First-principles data

Crystal; Space group; Case; Functional; Result
beta-NaFeO2-type MgSiN2; -; partner: Ag(111); r²SCAN+rVV10; "work of adhesion to Ag(111) (r2SCAN+rVV10) 1.24 J/m2; r2SCAN+rVV10 wetting ratio with Ag(111) 0.53; excess energy per unit area of the interface with silver (111) at the r²SCAN+rVV10 level 2.74 J/m2"
inverse spinel Mg2SnO4; Imma; partner: Ag(111); r²SCAN+rVV10; "work of adhesion to Ag(111) (r2SCAN+rVV10) 0.93 J/m2; r2SCAN+rVV10 wetting ratio with Ag(111) 0.39"